DFT (r2SCAN) predicts that A15 W3Si in Pm-3n, No. 223 has a ΔH_f of -0.1 eV per atom.
DFT (PBEsol) gives the (1 1 0) face of Hg2SeTe in Pmn2_1, No. 31 (12.0 Å thick) a surface energy γ of 0.3 J m⁻².
DFT (r2SCAN) gives neutral V_In in InRbCs2I4 in P2/m, No. 10 (32-atom supercell, referenced to the pure elements) a formation enthalpy of 1.3 eV.
DFT (r2SCAN) predicts that Rb3CsC4O4 in Amm2, No. 38 (remark: doubtful) has a directional harmonic mean hole mass ⟨1/m_h*⟩⁻¹ of 2.904 m_e.
DFT (PBEsol) gives the (0001) surface of Ni3Al in P63/mmc (8.1 Å film) a surface energy γ of 2.2 J m⁻².
DFT (PBEsol) gives the (0 1 0) face of Al5As3Sb2 in Cm, No. 8 (6.2 Å thick) (remark: doubtful: the gap is so narrow that the bands may be crossed or inverted) a calculated E_g of 0.0 eV.
TPSS predicts that an isolated sheet of MoWTa2O11 in R3m, No. 160 (1-layer slab) (remark: doubtful: it includes the strain energy of another functional's geometry) has a ΔH_f of -2.3 eV per atom.
DFT (PBEsol) predicts that W2MnB4 in Immm, No. 71 has a lattice parameter a of 3.094 Å, a b-axis length of 3.037 Å, a lattice constant c of 13.61 Å, a density of 12.10 g cm⁻³, an average nearest-neighbour interatomic distance of 1.974 Å and a mean nearest-neighbour (NN) distance of tungsten for a coordination number of 7 of 2.315 Å.
r2SCAN+D3(BJ) predicts that the (1 1 0) face of Al4V5 in I4/mmm, No. 139 (18.4 Å thick) (remark: doubtful: it includes the strain energy of another functional's geometry) has a surface energy γ of 2.3 J m⁻².
BEEF-vdW predicts that the (11-20) face of Al4NP3 in R3m, No. 160 (5.5 Å thick) has an ionisation energy of 5.7 eV.
DFT-LDA gives Cd_In (site 2 of 7) in GaIn7Se6S2 in P3m1, No. 156 (on 1 of 21 sublattice sites) (remark: doubtful) a cell spin magnetic moment of 0.000 Bohr magnetons and a largest on-site spin moment of 0.000 Bohr magnetons.
rev-vdW-DF2 gives Se_Br in PdBr2 in P4_2/mnm, No. 136 (25% Se-doped) a lattice constant c of 3.734 Å, a ⟨d_NN⟩ (dopant site, 3-fold coordination) of 2.458 Å and a lattice volume change on a per-atom basis of -3.574 %.
DFT (PBEsol) predicts that MnY2S4 in Cmc2_1, No. 36 (remark: not the ground state; doubtful: the moment doesn't fit the electron count, so bands are partly filled on this k-mesh) has an average DOS within approximately ±0.4 eV of the Fermi level of 0.220 states/eV per atom, a spin polarization P close to the Fermi level of 81.20 % and a largest on-site spin moment of 4.222 Bohr magnetons.
rev-vdW-DF2 gives VMo7 in R-3m an average DOS within approximately ±0.4 eV of the Fermi level of 0.576 states/eV per atom.
DFT (r2SCAN) gives the (0 1 0) face of ScTeSe in Cmcm, No. 63 (14.5 Å thick) a WF of 6.4 eV.
DFT (PBEsol) predicts that AlAg2 in C2/m, No. 12 has a mean atomic volume of 16 Å³/atom.
r2SCAN+D3(BJ)-ATM predicts that Cu_Mg in Ti2MgCaO6 in R3, No. 146 (on 1 of 4 sublattice sites) has a substitution energy of 5.4 eV.
HSE03 gives the (0 1 0) face of ZnSnO2 in Pm, No. 6 (5.1 Å thick) an ionisation energy of 5.3 eV.
DFT (r2SCAN) predicts that the (11-20) face of CrAuTe2 in R-3m, No. 166 (9.9 Å thick) has an average DOS within approximately ±0.2 eV of the Fermi level of 0.206 states/eV per atom, a spin polarization P close to the Fermi level of 56.26 % and a largest on-site spin moment of 3.573 Bohr magnetons.
DFT (PBEsol) gives the (1 0 0) face of CoFe3 in P4/nmm, No. 129 (7.0 Å thick) a magnetic moment per atom of 2.5 μ_B/atom.
TASK predicts that the (1 1 0) face of CdBeO2 in I-42d, No. 122 (9.8 Å thick) has an ionisation energy of 5.8 eV.
r2SCAN+rVV10 predicts that the (1 0 1) face of Fe3Ta2La in P4/mmm, No. 123 (11.6 Å thick) has a WF of 3.7 eV.
hybrid DFT (HSE06) predicts that the (10-10) face of AlZn2AgSc4 in R-3m, No. 166 (4.1 Å thick) has a calculated E_g of 0.0 eV.
BLYP gives neutral B_i in CuTaGe2 in P4/nmm, No. 129 (calculated in a cell of 32 atoms) an average DOS within approximately ±0.4 eV of the Fermi level of 0.281 states/eV per atom.
DFT (PBEsol) gives W substituting for Ge in pyrite-type GeN2 in Pa-3 (1 in 8) (remark: doubtful) a calculated widest band gap in the vicinity of the Fermi level of 0.218 eV.
DFT (r2SCAN) gives the (1 1 0) face of Pd3CoFe2 in P4/mmm, No. 123 (7.5 Å thick) a calculated E_g of 0.0 eV.
DFT (r2SCAN) predicts that P substituting for S in MgCdSSe in Pmc21 (1 in 8) has a cell spin magnetic moment of 1 Bohr magnetons and a largest on-site spin moment of 0.451 Bohr magnetons.
DD-PBE0 predicts that O_Cl in cubic perovskite MnTlCl3 (on 1 of 18 sublattice sites) has a calculated widest band gap in the vicinity of the Fermi level of 3.351 eV, a calculated ε(lowest unoccupied) − ε(highest occupied) of 3.351 eV, a cell spin magnetic moment of 1 Bohr magnetons and a largest on-site spin moment of 4.537 Bohr magnetons.
GW (G₀W₀@r2SCAN) gives Be2Si2SbAs3 in C2, No. 5 a calculated E_g of 1.5 eV.
vdW-DF3-opt2 predicts that the (0 1 0) face of AgAuK2O4 in Amm2, No. 38 (10.7 Å thick) (remark: doubtful: it includes the strain energy of another functional's geometry) has a surface energy γ of 0.3 J m⁻².
hybrid DFT (HSE06) predicts that the (1 0 0) face of In3Ru in P4_2/mnm, No. 136 (14.0 Å thick) (remark: doubtful) has a WF of 3.9 eV.
r2SCAN+rVV10 gives MnAsSe4 in C2/m a calculated E_g of 0.0 eV.